AlN, substitutional P impurity at the Al site (P(Al)), total magnetization (μB): 1 for q = +1, 0 for q = 0, metastable minimum for q = 0 by HISS (remark: one charge is never the lowest (negative U)) → ΔQ (+1/0) 4.31 amu^½ Å, maximum ionic displacement between the +1 and 0 charge states 0.62 angstrom
GaP, antisite Ga on the P sublattice (Ga(P)), net spin moment: 1 μB for charge -1, 0 μB for charge -2 by HSE06 → ΔQ (-1/-2) 2.19 amu^½ Å, maximum ionic displacement between the -1 and -2 charge states 0.11 angstrom
Si, Bi-N pair (Bi(Si)–N(i)), net spin moment: 0 μB for charge +2, 1 μB for charge +1 by DD-r2SCAN → ΔQ (+2/+1) 2.08 amu^½ Å, maximum ionic displacement between the +2 and +1 charge states 0.17 angstrom
rutile TiO2, substitutional Os impurity at the Ti site (Os(Ti)), net spin moment: 3 μB for charge +1, 2 μB for charge 0 by DD-r2SCAN (remark: depends on the cell's size) → ΔQ (+1/0) 2.02 amu^½ Å, maximum ionic displacement between the +1 and 0 charge states 0.12 angstrom
baddeleyite (ZrO2), substitutional Sr impurity at the Zr site (Sr(Zr)), total magnetization (μB): 0 for q = 0, 1 for q = -1, metastable minimum for q = -1 by r²SCAN (remark: one charge is never the lowest (negative U)) → ΔQ (0/-1) 7.21 amu^½ Å, maximum ionic displacement between the 0 and -1 charge states 1.35 angstrom
α-Al2O3 (R-3c), Na on Al's site, net spin 1 μB at charge -1 and 0 μB at charge -2 by r²SCAN (remark: less sure for a partly filled level) → ΔQ (-1/-2) 0.61 amu^½ Å, maximum ionic displacement between the -1 and -2 charge states 0.04 angstrom
interstitial O near the interface of amorphous SiO2 on amorphous InGaZnO4, 5.7 Å into the amorphous InGaZnO4 from interface 1, bonded to 1 In + 1 O + 1 Zn at charge +2, bonded to 2 Ga + 1 In + 1 Zn at charge -2 by HSE06 (remark: one site in one model; a metastable level; not converged with the cell's size; an unsure charge correction; its depth differs with its charge; this method missed its lab check; includes rebonding) → ΔQ (+2/+1) 21.5 amu^½ Å
interstitial H near the interface of amorphous HfO2 on monolayer WS2, 4.3 Å into the amorphous HfO2 from interface 1, bonded to 1 Hf + 1 O at charge +1, bonded to 2 Hf at charge -1 by HSE06+D3(BJ) (remark: one site in one model; one charge is only metastable; its depth differs with its charge; this method missed its lab check; includes rebonding) → ΔQ (+1/-1) 9.3 amu^½ Å
ZnO, vacancy-H pair (V(Zn)–H(i)), net spin moment: 1 μB for charge 0, 0 μB for charge -1 by HSE06 → ΔQ (0/-1) 2.66 amu^½ Å, maximum ionic displacement between the 0 and -1 charge states 0.17 angstrom
β-Si3N4 (P63/m), Ge on Si's site next to Hf on Si's site, net spin 1 μB at charge -1 and 0 μB at charge -2, in a metastable form at charge -1 by r²SCAN (remark: it has rearranged away from the named sites; one charge is never the lowest (negative U)) → ΔQ (-1/-2) 15.43 amu^½ Å, maximum ionic displacement between the -1 and -2 charge states 1.07 angstrom
4H-SiC (P63mc), As on Si's site next to interstitial H, on the quasi-cubic site of Si, net spin 1 μB at charge +1 and 0 μB at charge 0, in a metastable form at charge 0 by HSE06 (remark: one charge is never the lowest (negative U)) → ΔQ (+1/0) 1.39 amu^½ Å, maximum ionic displacement between the +1 and 0 charge states 0.26 angstrom
zinc blende ZnS (#216), substitutional P impurity at the S site (P(S)), net spin moment: 1 μB for charge +2, 0 μB for charge +1 by r²SCAN (remark: one charge is never the lowest (negative U); the spin is unsure; one charge would lose its carrier to a band) → ΔQ (+2/+1) 3.79 amu^½ Å, maximum ionic displacement between the +2 and +1 charge states 0.35 angstrom